Relaxed structures from a DFT study of the aqueous oxidation of the Si-H bond of Si(OSiH3)(SiH3)2-H (a cluster model of silicon's native oxide) by H2SO5; 3 further explicit waters, its parts already together, one-step oxidation

They can include metastable forms and fragments. Learned potentials proposed many of the starting structures.

The reactants' complex (18 H, 9 O, 1 S and 4 Si atoms, singlet), relaxed in B3LYP-D4 in a continuum of water:
32
pbc="F F F"
Si -0.3 2.667 0.931
O 0.588 1.258 0.992
Si 1.159 0.353 2.297
Si -0.461 -1.2 3.021
Si 3.249 -0.598 1.783
H 1.369 1.338 3.397
O 1.15 0.309 -1.507
O 1.715 -0.955 -1.119
S 0.527 -2.122 -1.081
O -0.008 -2.194 -2.432
O -0.437 -1.648 -0.098
O 1.317 -3.257 -0.671
O -0.916 -0.169 -4.053
O -2.13 1.376 -2.505
O -2.609 -0.064 -0.515
H 0.412 3.734 1.671
H -0.432 3.022 -0.499
H -1.634 2.44 1.535
H -0.1 -2.596 2.673
H -1.794 -0.866 2.458
H -0.553 -1.114 4.506
H 3.136 -1.996 1.308
H 4.046 -0.599 3.041
H 3.964 0.223 0.772
H 0.943 0.708 -0.622
H -1.519 -0.581 -4.692
H -0.579 -0.905 -3.489
H -1.531 2.109 -2.275
H -2.322 0.821 -1.63
H -1.622 0.741 -3.179
H -1.819 -0.629 -0.334
H -2.81 0.392 0.317

The products' complex (18 H, 9 O, 1 S and 4 Si atoms, singlet), relaxed in B3LYP-D4 in a continuum of water:
32
pbc="F F F"
Si 0.341 1.585 2.815
O 0.739 0.801 1.404
Si 1.036 -0.732 0.824
Si 0.983 -2.278 2.605
Si 3.041 -0.685 -0.4
H -1.109 -0.992 0.06
O -0.176 -1.1 -0.256
O -0.039 -1.413 -2.846
S -0.403 -0.069 -3.613
O -1.805 0.236 -3.267
O 0.512 0.961 -3.119
O -0.227 -0.406 -5.01
O -2.398 1.5 -1.072
O -0.063 2.419 -0.828
O -2.646 -0.461 0.666
H 1.52 2.334 3.302
H -0.078 0.581 3.822
H -0.77 2.515 2.516
H -0.394 -2.395 3.156
H 1.907 -1.867 3.694
H 1.408 -3.606 2.09
H 4.178 -0.589 0.552
H 3.188 -1.927 -1.202
H 3.066 0.493 -1.305
H -1.469 1.945 -0.874
H -0.104 -1.292 -1.845
H -2.239 0.998 -1.939
H -2.553 0.797 -0.366
H 0.339 1.942 -0.075
H 0.281 1.963 -1.631
H -2.654 -0.22 1.607
H -3.414 -1.041 0.536
